Calculated properties

## one Ru atom on a free-standing 1H-WS<sub>2</sub> sheet with an O impurity on one S site of the upper surface
RPBE on r2SCAN+rVV10 geometries results
remark: not checked against measurements; assumes that the spin changes freely
top-to-bottom penetration barrier (E<sub>b</sub>) from the as-landed adsorbed state: 3.74 eV
through-sheet diffusion barrier from below, starting at the landing site: 4.21 eV